Simulation summary

Calculations on a Cl atom (bonded to Hf, and to Mo of the surface) of intact adsorbed HfCp2Cl2 on Mo(110) surface with a 1/2 ML (2×1) oxygen overlayer in threefold sites (adsorbed at a surface density of 0.89 × 10¹⁴ per cm²) with r²SCAN ΔSCF on r²SCAN+rVV10 geometries (remark: not checked against measurements) yield a core-level Cl 2p3/2 binding-energy shift (relative to Cl bonded to Hf in gaseous HfCp2Cl2, after adding the adsorbate-free surface's work function) of -0.30 eV, an initial-state part of the Cl 2p3/2 shift (relative to Cl bonded to Hf in gaseous HfCp2Cl2, after adding the adsorbate-free surface's work function) of 1.93 eV and a final-state (screening) part of the Cl 2p3/2 shift (relative to Cl bonded to Hf in gaseous HfCp2Cl2, after adding the adsorbate-free surface's work function) of -2.23 eV.